Calculated properties

formula, case, functional, remark, result
a-In-Zn-O (cation ratio In:Zn = 1:1), "O atom (bonded to 1 In and 3 Zn at 1.98 to 2.16 Å), melt-quench model no. 3, without defects", LAK on r2SCAN geometries, "such values missed their lab check; a learned potential made the glass; the sign means little, as η is near 1", NQCC C_Q for ¹⁷O -1.96 MHz
amorphous In-Ga-Zn oxide (In:Ga:Zn = 10:1:1), "O atom (bonded to 3 In at 2.05 to 2.12 Å), defect-free, quenched sample 1", HSE06 on r2SCAN geometries, such values missed their lab check; a learned potential made the glass, NQCC C_Q for ¹⁷O 4.63 MHz
amorphous Ga2O3 (a-Ga2O3), "O atom (bonded to 3 Ga at 1.81 to 1.97 Å), melt-quench model no. 2, without defects", LAK on r2SCAN geometries, such values missed their lab check; a learned potential made the glass, NQCC C_Q for ¹⁷O 4.92 MHz
amorphous InGaZnO4 (a-InGaZnO4), "O atom (bonded to 2 In, 1 Ga and 1 Zn at 1.93 to 2.34 Å), melt-quench model no. 1, without defects", r2SCAN with semicore states, such values missed their lab check; a learned potential made the glass, NQCC C_Q for ¹⁷O 4.82 MHz
amorphous indium gallium zinc oxide with an atomic ratio of In:Ga:Zn = 2:1:3, "O atom (bonded to 2 In and 1 Ga; 3.99 Å from the defect) at an O vacancy (charge +2; the missing O was bonded to 1 In, 1 Ga and 2 Zn; nearest metals Zn at 2.1 Å, Zn at 2.1 Å, In at 2.4 Å, Ga at 2.6 Å and In at 3.0 Å)", HSE06 on r2SCAN geometries, such values missed their lab check; a learned potential made the glass, NQCC C_Q for ¹⁷O 4.67 MHz
amorphous indium gallium zinc oxide with an atomic ratio of In:Ga:Zn = 3:1:2, "O atom (bonded to 2 In and 1 Ga at 1.87 to 2.36 Å), melt-quench model no. 3, without defects", LAK on r2SCAN geometries, "such values missed their lab check; a learned potential made the glass; the sign means little, as η is near 1", NQCC C_Q for ¹⁷O 1.78 MHz
a-In-Ga-O (cation ratio In:Ga = 2:1), "O atom (bonded to 2 In and 1 Ga; 3.42 Å from the defect) at an O vacancy (charge +2; the missing O was bonded to 3 In and 1 Ga; nearest metals Ga at 2.1 Å, In at 2.2 Å, In at 2.6 Å, In at 2.6 Å and Ga at 3.3 Å)", HSE06 on r2SCAN geometries, such values missed their lab check; a learned potential made the glass, NQCC C_Q for ¹⁷O 3.32 MHz
amorphous indium gallium zinc oxide with an atomic ratio of In:Ga:Zn = 2:3:1, "O atom (bonded to 3 Ga; 3.21 Å from the defect) at interstitial H (charge -1; as a hydroxyl; nearest metals Ga at 2.5 Å, Ga at 2.7 Å, In at 2.8 Å, In at 3.0 Å and Ga at 3.2 Å)", LAK on r2SCAN geometries, "such values missed their lab check; a learned potential made the glass; it may ionize in a larger cell; metals trap two of the electrons, and in HSE06 such forms are almost never as stable as charge +1", NQCC C_Q for ¹⁷O 5.60 MHz
amorphous In-Ga-Zn oxide (In:Ga:Zn = 1:3:6), "O atom (bonded to 1 Ga and 2 Zn at 1.84 to 1.98 Å), defect-free, quenched sample 3", DFT (r2SCAN), such values missed their lab check; a learned potential made the glass, NQCC C_Q for ¹⁷O 4.20 MHz; η (EFG) 0.27
amorphous indium gallium zinc oxide with an atomic ratio of In:Ga:Zn = 4:1:1, "O atom (bonded to 3 In and 1 Ga at 1.86 to 2.59 Å), melt-quench model no. 4, without defects", DFT (r2SCAN), such values missed their lab check; a learned potential made the glass, NQCC C_Q for ¹⁷O -3.24 MHz; η (EFG) 0.80
a-In-Zn-O (cation ratio In:Zn = 1:3), "O atom (bonded to 1 In and 3 Zn; 2.92 Å from the defect) at an O vacancy holding two H (charge 0; as two H on metals; the missing O was bonded to 3 In and 1 Zn; nearest metals In at 2.1 Å, Zn at 2.1 Å, In at 2.2 Å, In at 2.6 Å and Zn at 2.9 Å)", DFT (r2SCAN), such values missed their lab check; a learned potential made the glass, NQCC C_Q for ¹⁷O 2.50 MHz; η (EFG) 0.81
amorphous indium gallium zinc oxide with an atomic ratio of In:Ga:Zn = 5:1:3, "O atom (bonded to 3 In and 1 Zn; 3.01 Å from the defect) at interstitial H (charge +1; as a hydroxyl; nearest metals Zn at 2.6 Å, In at 2.8 Å, Zn at 2.8 Å, In at 2.9 Å and Ga at 3.0 Å)", LAK on r2SCAN geometries, such values missed their lab check; a learned potential made the glass; includes a lasting rearrangement of the glass, NQCC C_Q for ¹⁷O 2.85 MHz
amorphous indium gallium zinc oxide with an atomic ratio of In:Ga:Zn = 2:1:1, "O atom (bonded to 1 Ga and 2 Zn; 3.24 Å from the defect) at an O vacancy holding one H (charge +1; as H on metal; the missing O was bonded to 1 In, 1 Ga and 1 Zn; nearest metals Ga at 1.8 Å, In at 2.3 Å, Zn at 2.6 Å, Ga at 3.3 Å and Zn at 3.5 Å)", DFT (r2SCAN), such values missed their lab check; a learned potential made the glass, NQCC C_Q for ¹⁷O 4.36 MHz; η (EFG) 0.65
amorphous indium gallium zinc oxide with an atomic ratio of In:Ga:Zn = 3:2:1, "O atom (bonded to 2 In, 1 Ga and 1 Zn; 3.96 Å from the defect) at interstitial H (charge -1; as H on metal; nearest metals In at 1.9 Å, In at 1.9 Å, Zn at 2.7 Å, In at 3.2 Å and In at 3.3 Å)", LAK on r2SCAN geometries, "such values missed their lab check; a learned potential made the glass; usually not the lowest form at this charge; the sign means little, as η is near 1", NQCC C_Q for ¹⁷O 2.06 MHz
amorphous In-Ga-Zn oxide (In:Ga:Zn = 2:2:1), "O atom (bonded to 1 In, 1 Ga and 1 Zn; 3.68 Å from the defect) at interstitial H (charge +1; as a hydroxyl; nearest metals In at 2.6 Å, In at 2.8 Å, In at 2.9 Å, In at 3.0 Å and Ga at 3.1 Å)", LAK on r2SCAN geometries, such values missed their lab check; a learned potential made the glass, NQCC C_Q for ¹⁷O 4.24 MHz
a-In-Ga-O (cation ratio In:Ga = 1:1), "O atom (bonded to 3 In and 1 Ga at 1.86 to 2.35 Å), melt-quench model no. 4, without defects", DFT (r2SCAN), such values missed their lab check; a learned potential made the glass, NQCC C_Q for ¹⁷O 4.00 MHz; η (EFG) 0.66